| crystal | symmetry | system | theory | remark | result |
|---|---|---|---|---|---|
| clean Ge(100)-p(2×2) with buckled dimers | - | surface Ge atom (bonded to 3 Ge, and to N of the adsorbate; 0.3 Å below the adsorbate-free surface's top heavy atom) beside the adsorbed product of the step SiH3(NiPr2) → SiH3* + NiPr2*, adsorbed at a surface density of 0.78 × 10¹⁴ per cm² | r2SCAN on r2SCAN+rVV10 geometries | the product may have lower forms | ground-state Bader charge of Ge 0.60 e; Bader charge on core-ionised Ge, counting the hole's positive charge 0.35 e |
| NbAl3 | I4/mmm | Ge migration by the vacancy mechanism, on Al's site, paired with a vacancy of Al | DFT (r2SCAN) | - | Bader charge on Ge at the saddle point -1.24 e; Ge magnetic moment at the saddle point 0 μB; V_rel (saddle point) -2.2 Å3; d_min(Ge-Al) at the TS 2.71 Å; d_min(Ge-Nb) at the TS 2.80 Å |
| bare Si0.5Ge0.5(100), with buckled dimers (p(2×2)) | - | surface Ge atom (bonded to 2 Si and Ge, and to Hf of the adsorbate; 0.2 Å below the adsorbate-free surface's top heavy atom; one of 2 alike) beside intact adsorbed HfCl4, coverage 0.82 per nm² | r2SCAN on r2SCAN+rVV10 geometries | one random arrangement of the alloy | ground-state Bader charge of Ge -0.28 e; Bader charge on core-ionised Ge, counting the hole's positive charge -0.68 e |
| germanium interstitial in amorphous ZrO2 | - | q = +1, ensemble mean over amorphous models, lowest-energy site in each | DFT (r2SCAN) | a learned potential made the glass; charge or spin leaves the guest in some cells | QTAIM charge of Ge 1.03 e; total magnetization 1 μB |
| an extra Ge atom in amorphous TiO2 | - | charge +2, mean over cells' lowest sites | DFT (r2SCAN) | a learned potential made the glass | QTAIM charge of Ge 1.40 e; total magnetization 0.0 μB |
| NbN | P-6m2 | Ge migration by the vacancy mechanism, on N's site, paired with a vacancy of N | DFT (r2SCAN) | a structure wasn't relaxed in its final electronic state | Bader charge on Ge at the saddle point -0.57 e; Ge magnetic moment at the saddle point 0.02 μB; V_rel (saddle point) 14.8 Å3; d_min(Ge-N) at the TS 2.13 Å; d_min(Ge-Nb) at the TS 2.33 Å |
| tetragonal Ti2CN | I4_1/amd | germanium diffusion by exchange with a vacancy, ordered alloy, substitutional on the Ti site, paired with a Ti vacancy | DFT (r2SCAN) | - | Bader charge on Ge at the saddle point 1.37 e; Ge magnetic moment at the saddle point 0 μB; V_rel (saddle point) 7.3 Å3; d_min(Ge-C) at the TS 1.92 Å; d_min(Ge-N) at the TS 2.03 Å; d_min(Ge-Ti) at the TS 2.44 Å |
| germanium interstitial in amorphous Ta4N | - | relaxation started from the biggest holes in the network, averaged over sites | DFT (r2SCAN) | a learned potential made the glass | Bader effective charge of Ge at its stable site, positive for electron loss -1.22 e; Bader volume of Ge at its equilibrium site 18.2 Å3; magnetic moment on Ge at its relaxed site 0 μB; distance from Ge to its nearest neighbor at rest 2.54 Å |